Computed values

CCSD(T)//ωB97X-D3(BJ) run on e + CF3NF2 → NF2CF2⁻ + F (gas-phase dissociative attachment, rearranged anion), parent molecule: pentafluoromethylamine (remark: not checked against measurements) finished: thermochemical reaction threshold ΔE(0 K) = 0.04 eV
CCSD(T)//ωB97X-D3(BJ) run on As(NH2)2⁻ formation through loss of neutral NH2 in DEA to gaseous As(NH2)3 (remark: not checked against measurements) finished: thermochemical reaction threshold ΔE(0 K) = 2.37 eV